Simulation summary

compound & case & theory & remark & TS energy vs. gas-phase reactant [eV] \\
\hline
SiHF3* dissociation to SiHF2* + F* at the (100) surface of rhodium & - & RPBE//rev-vdW-DF2 & it probably has a faster way to split; DFT didn't follow the whole path & 1.21 \\
Ru(acac)2(CO)2* → Ru(CH3C(O)CHC(CH2)O)(acac)(CO)2* + H* step on ruthenium (10-15) bearing 5.9 adsorbed O atoms per nm² & 1.69 nm² cell, acac: acetylacetonate & RPBE//rev-vdW-DF2 & the layer rearranges into a higher form than its reference, and a lower one may exist; the search may have missed a lower arrangement of the layer & 3.02 \\
loss of one H atom from adsorbed CH3CH(CH3)OH to the Mo(110) surface, leaving CH3CH(CH3)O* and H*, at a (CH3)3CN precoverage of 2.9 per nm² & surface cell area 1.75 nm² & RPBE//rev-vdW-DF2 & any barrier to entering the layer is left out & 1.47 \\
the reaction H2O* → OH* + H* on Ir(111) precovered with 2.9 PF3 per nm² & 1.03 nm² cell & r²SCAN+rVV10//rev-vdW-DF2 & the same calculation in rev-vdW-DF2 missed its lab check on clean surfaces' barriers; any barrier to entering the layer is left out & 0.16 \\